Simulation summary

Q: What does r2SCAN+rVV10 give for t-Hf0.5Zr0.5O2:Mg (P42/nmc) with 3.12% Mg on the cation sublattice and 1.56% charge-compensating V_O on the O sublattice (in-plane lattice fixed to the polar phase's (111) plane at 0% biaxial strain, most stable orientation of this phase, one Zr16Hf15MgO63 special quasirandom structure)?
A: The average Bader charge per Mg atom is 1.77 e, the average Bader charge per Hf atom is 2.73 e, the average Bader charge per Zr atom is 2.69 e and the average Bader charge per O atom is -1.36 e.

Task: estimate the PBEsol + spin-orbit coupling + Landauer transport result for the Σ9 (221)[1-10] symmetric tilt grain boundary in bcc W (remark: the same calculation in r2SCAN missed its lab check; may not be converged).
Answer: specific resistance (resistance × area) 1.95 fΩ m², average reflection probability R 60.3 % and Landauer conductance per unit area 0.3098 ×10¹⁵ S/m²

Task: estimate the LAK on r2SCAN geometries result for an O atom (bonded to 3 Ga; 3.14 Å from the defect) at interstitial H (charge +1; as a hydroxyl; nearest metals Ga at 2.5 Å, In at 2.7 Å, Ga at 2.8 Å, Zn at 2.8 Å and In at 2.9 Å) in amorphous In-Ga-Zn-O (In:Ga:Zn = 2:2:1) (remark: such values missed their lab check; a learned potential made the glass).
Answer: ¹⁷O quadrupolar coupling constant C_Q 5.23 MHz

Q: What does ωB97M-V//ωB97X-D3(BJ) give for the gas-phase dissociation TiMeF⁺ → TiF + CH3⁺ (remark: not checked against measurements)?
A: The E_diss at 0 K is 5.30 eV.

Q: What does DD-PBE0 on r2SCAN geometries give for Na dissolved interstitially in a-Si:H with 10% H (net charge +1, mean of the cells) (remark: not checked against measurements; a learned potential made the glass; a saddle is unconfirmed)?
A: The barrier to diffuse 10 Å from its lowest-energy site is 1.85 eV.

Q: What does transition-state theory on r2SCAN+rVV10 give for the reaction MeSH → CH3S* + H* (by C-H scission; MeSH = methanethiol) on bare copper(111) (0.88 nm² slab cell, gas phase at 10 Pa) (remark: this method missed its lab check on sticking probabilities; with estimated vibrations)?
A: The base-10 logarithm of the Arrhenius A factor for reaction from the adsorbed precursor state in s⁻¹ at 250 °C is 13.0 and the log10(k/s⁻¹) from the adsorbed state at 250 °C is 0.3.

Q: What does B2GP-PLYP-D3(BJ)//ωB97X-D3(BJ) give for the gas-phase dissociative electron attachment e⁻ + RuBr2(CO)4 → RuBr2(CO)3⁻ + CO (remark: not checked against measurements)?
A: The thermodynamic threshold (T = 0 K) is -1.66 eV.

Q: What does r²SCAN give for an In atom (bonded to 6 O; 3.66 Å from the defect) at interstitial H (charge +1; as a hydroxyl; nearest metals Ga at 2.4 Å, In at 2.5 Å, In at 2.7 Å, In at 2.9 Å and In at 3.0 Å) in amorphous InGaZnO4 (remark: not checked against measurements; a learned potential made the glass; without the cell's charged background, about 0.2 eV higher per unit of positive charge; with the core hole its sign may differ)?
A: The initial-state In 1s core-level binding energy shift relative to the In average in the defect-free film is 0.22 eV and the initial-state In 1s core-level shift (CLS) from the same atom's binding energy in the pristine structure is 0.21 eV.

Q: What does transition-state theory on HSE06-D3(BJ)//r2SCAN+rVV10 give for the reaction [C11H19O2]* + HfCl4 → Cl* + [C11H19O2]HfCl3* at a full inhibitor layer of 2,2,6,6-tetramethyl-3,5-heptanedione (enol) (bound by Hthd + OH* → C11H19O2* + H2O; 1.7 per nm²) on a-HfO2 with a surface OH coverage of 6.7 per nm² (1.19 nm² slab cell, gas phase at 10 Pa) (remark: not checked against measurements; an unconfirmed saddle; one patch of a glass that a learned potential made; with estimated vibrations)?
A: The Arrhenius activation energy of the surface reaction starting from the adsorbed state at 250 °C is 0.16 eV, the log10(k/s⁻¹) from the adsorbed state at 250 °C is 9.9 and the log10 of the one-way (forward) rate per site in s⁻¹ at 250 °C, with no reverse reaction is 2.1.

Task: estimate the r²SCAN result for phosphorus replacing nitrogen in beta-silicon nitride (N sublattice position coordinated by 3 Si atoms, mean separation 1.73 Å, total spin magnetization 0 μB (charge state +2), 1 μB (charge state +1)) (remark: one charge is never the lowest (negative U); such barriers missed their lab check, and real ones can be far lower).
Answer: height of the crossing point above the initial-state minimum in the configuration coordinate diagram, electron capture at q = +2 2.35 eV, electron capture barrier from Marcus theory (initial charge state +2) 0.84 eV, classical barrier for hole capture at charge state +1 (configuration-coordinate diagram) 0.11 eV and Marcus barrier for hole capture in charge state +1 0.10 eV

Task: estimate the LDA result for wurtzite Al0.67Sc0.33N containing 50 at.% gallium relative to total cations (fully relaxed Ga24Sc16Al8N48 supercell, one special quasi-random structure).
Answer: static dielectric constant perpendicular to c at fixed strain 10.65 and κ_33 (static, fixed strain) 13.42

Q: What does optB88-vdW//rev-vdW-DF2 give for SiO on Si-terminated Mo3Si(110) (remark: the same calculation in rev-vdW-DF2 missed its lab check on binding energies)?
A: The harmonic free energy of adsorption at 10 Pa and 200 °C is -1.31 eV, the harmonic free energy of adsorption at 10 Pa and 300 °C is -1.06 eV and the harmonic free energy of adsorption at 10 Pa and 400 °C is -0.82 eV.

Q: What does r2SCAN+rVV10 give for 6.25 cat.% Sr-doped ZrO2 in the m-phase (P21/c) with 3.12% of its O sites vacant for charge balance and the dopants progressively filling adjoining cation layers perpendicular to the b direction of the ferroelectric cell (no external stress, supercell composition Zr30Sr2O62)?
A: The mean static dielectric constant at fixed strain is 20.0, the lowest principal static dielectric constant at constant strain is 16.7, the intermediate principal clamped static permittivity ε^S is 21.2 and the highest principal static relative permittivity at constant strain is 22.1.

Q: What does RPBE ΔSCF on r2SCAN+rVV10 geometries give for an O atom (bonded to H and C, and to Si of the surface) of intact adsorbed EtOH on bare CoSi2(111), ending in a Si-Co-Si trilayer (coverage 0.91 per nm²) (remark: not checked against measurements)?
A: The core-level O 1s binding-energy shift (relative to O bonded to H and C in gaseous EtOH, after adding the adsorbate-free surface's work function) is 0.43 eV.

Task: estimate the r2SCAN+rVV10//rev-vdW-DF2 result for the reaction Mo((CH3)3CN)2Cl2* + Al* → Mo((CH3)3CN)2Cl* + AlCl* on Mo(110) (remark: the same calculation in rev-vdW-DF2 missed its lab check; the barrier may be far too high, as the path may not begin at the reactant's lowest pose; an earlier saddle may be higher).
Answer: energy barrier measured from the isolated adsorbed reactants 0.58 eV

Q: What does RPBE give for the Ru vacancy at the Al-terminated RuAl(111) surface (CsCl structure) (lowest-energy termination, no surface reconstruction) (remark: the same calculation in r2SCAN missed its lab check on pure metals' adatoms; this ideal face wouldn't be stable in equilibrium; uses lower magnetic states in which it wasn't relaxed)?
A: The migration energy is 1.91 eV.